Computed values

According to HISS, an undercoordinated C atom substituting for Si in the topmost layer and bonded only to three C near the boundary between SiO<sub>2</sub> and the polar faces of 4H-SiC (model 4) (0.9 Å into the 4H-SiC from interface 1, the Si face, (0001), of 4H-SiC against SiO2, total charge 0, reaction: among the atoms of C• + NH3, a step that breaks Si-N and forms C-N) (remark: one path at one site in one model; not checked against measurements) has an energy of the initial state relative to the neutral dangling bond alone and NH3 in the gas of 0.40 eV.
According to harmonic transition-state theory on RPBE//rev-vdW-DF2, CH<sub>2</sub>CCHC(ads) → CHCCHC(ads) + H(ads) on the Rh(111) surface has a log10 of the forward rate constant in s⁻¹ (200 °C) of 5.6, a log10 of the forward rate constant in s⁻¹ (300 °C) of 7.0, a log10 of the forward rate constant in s⁻¹ (400 °C) of 8.0 and a log10 of the backward rate constant in s⁻¹ (300 °C, per site at unit coverages) of 6.7.
At the r2SCAN on r2SCAN+rVV10 geometries level, a C atom (bonded to 3 H and C; one of 2 alike) of intact adsorbed SiH3(NEt2) on a-Al<sub>2</sub>O<sub>3</sub> functionalized with OH at 7.2 groups/nm² (adsorption density 0.90 nm⁻²) (remark: one small patch, and a learned potential made the glass; the surface is metastable, as it has a lower form) shows a Bader charge of C (ground state) of -0.04 e, a Bader charge of C (with the core hole, counting its charge) of -1.09 e, an adsorbate's gain of Bader electrons with the core hole (which overstates the charge transfer) of 0.08 and a range of the initial-state C 1s shifts over the like atoms (highest less lowest) of 0.33 eV.
At the HSE06 level, the O vacancy (VO) in low quartz (SiO<sub>2</sub>) (charge +1, spin 1/2, about C1 symmetry, nucleus: O with 2 Si at 1.61 to 1.62 Å, 1.62 Å from the atom with the most spin, the 3rd highest in isotropic coupling's size of 3 such) (remark: this charge is never the stable one) shows a principal ¹⁷O hyperfine value (smallest in size) of -40.8 MHz, a principal ¹⁷O hyperfine value (middle in size) of -42.0 MHz, a principal ¹⁷O hyperfine value (largest in size) of -79.1 MHz and a core-polarization part of the isotropic ¹⁷O hyperfine coupling of 9.17 MHz.
According to LAK on r2SCAN geometries, a Ga atom (bonded to 4 O; 3.97 Å from the defect) at interstitial H (charge -1; as H on metal; nearest metals Zn at 1.6 Å, Ga at 2.2 Å, Zn at 2.7 Å, Ga at 2.9 Å and In at 3.0 Å) in amorphous In-Ga-Zn oxide (In:Ga:Zn = 1:3:2) (remark: such values missed their lab check; a learned potential made the glass; usually not the lowest form at this charge) has a quadrupole coupling C_Q of ⁷¹Ga of -20.8 MHz.
According to PBEsol ΔSCF on r2SCAN+rVV10 geometries, a Cl atom (bonded to 3 Mo of the surface; one of 3 alike) of the adsorbed product of the step TiCl2* → TiCl* + Cl* (earlier: TiCl4 dissociates at its bond to Cl, then the fragment gives Cl to the face) on bare Mo(110) (coverage 0.89 per nm²) (remark: its lab check passed, but had no case like this; the product may have lower forms) has a core-level Cl 2p3/2 binding energy (from the Fermi level, calibrated to one measured line) of 199.42 eV.
At the ωB97M-V//ωB97X-D3(BJ) level, the reactant complex of the gas-phase oxidative addition Rh(acac)(cod) + HI → RhH(acac)(cod)I (singlet; acac: acetylacetonate, cod: 1,5-cyclooctadiene) (remark: not checked against measurements) shows an enthalpy at 298 K relative to the separated reactants of -32.3 kJ/mol.
At the HSE06 level, Ni<sub>12</sub>Lu<sub>2</sub>P<sub>7</sub> (space group No. 174) (after r2SCAN structural relaxation) shows a product ρλ of resistivity and mean free path (constant mean free path, along a) of 53.9 ×10⁻¹⁶ Ω m², a product ρλ of resistivity and mean free path (constant mean free path, along c) of 12.6 ×10⁻¹⁶ Ω m² and a product ρλ of resistivity and mean free path (constant mean free path, from the conductivity's mean over directions) of 25.8 ×10⁻¹⁶ Ω m².